Calculated properties

With r2SCAN+rVV10 with HSE06 band edges, we obtain for MgI₂ (0001) [P3̄m1] contacted by PtSb (101̄0) [P6₃/mmc] (remark: this method failed a lab check: a barrier's change between two metals on one substrate) a barrier height Φ_Bn of 1.87 eV and a barrier height Φ_Bp of 2.27 eV. With r2SCAN+rVV10, we obtain for LiO (0001) [P6₃/mmc] with a NbSe₂ (0001) [P6₃/mmc] overlayer a smallest cross-interface atomic separation of 2.74 Å and a dipole-induced potential shift at the interface of 2.85 eV. With r2SCAN+rVV10, we obtain for SrNb₄O₆ (001) [P4/mmm] with a NbB₂ (101̄1) [P6/mmm] overlayer a work of separation per unit area of 1.54 J m⁻², a smallest cross-interface atomic separation of 2.41 Å and a work function of NbB₂ minus that of SrNb₄O₆ of 3.08 eV. With r2SCAN+rVV10 with HSE06 band edges, we obtain for MgF₂ (100) [P4₂/mnm] contacted by ThNi₂ (101̄1) [P6/mmm] (remark: this method failed a lab check: a barrier's change between two metals on one substrate) a barrier height Φ_Bn of 1.92 eV and a barrier height Φ_Bp of 7.71 eV.